First-principles data

## LaF3(0001), reaction La* + 3 F* + HCl(g) → La vacancy + LaF2Cl(g) + HF(g) at a top La atom (originally bonded to 9 F), 1.33 nm² cell
RPBE//r2SCAN+rVV10 results
remark: r2SCAN+rVV10 missed its lab check on which materials etch
energy change of the overall reaction per etched atom: 3.10 eV

## SiO2(0001) (α-quartz, bare, siloxane termination), reaction MeOH → OMe* + H* (dissociative adsorption), computational cell spanning 1.44 nm^2
HSE06-D3(BJ)//r2SCAN+rVV10 with a CCSD(T) cluster correction results
remark: r2SCAN+rVV10 missed its lab check on barriers; a higher saddle may lie on the way; may be largely strain; the saddle covers only part of the step; the saddle may be that of another motion
activation energy from the adsorbed state: 1.84 eV
barrier height measured from the separated reactants: 1.59 eV

## N vacancy in a stack of monoclinic HfO2(010) sandwiched between TiN(001) electrodes, interface 1, electrode-side interfacial plane, coordination 5 Ti, 9.4×10^13 cm^-2
PBEsol results
remark: one site in one model; not checked against measurements
ΔEf at the gate-electrode Fermi level, N2 molecules as reference: 2.88 eV

## unsupported 8-cation-layer (101) slab cleaved from ferroelectric o-Hf0.5Zr0.5O2 (Pca21), Ps along c, interleaved Hf and Zr atomic layers, double-sided H2O adsorption, 2 per side per 37 Å² cell
r2SCAN+rVV10 results
remark: not checked against measurements; it may have no barrier to the lower form; only metastable
cation layer 1–2 spacing change vs. bulk (layer 1 at the positive polar face): -14.8 %
cation layer 2–3 spacing change vs. bulk (layer 1 at the positive polar face): 5.0 %
cation layer 3–4 spacing change vs. bulk (layer 1 at the positive polar face): -0.9 %
cation layer 4–5 spacing change vs. bulk (layer 1 at the positive polar face): 1.6 %
cation layer 5–6 spacing change vs. bulk (layer 1 at the positive polar face): 0.9 %
cation layer 6–7 spacing change vs. bulk (layer 1 at the positive polar face): 1.5 %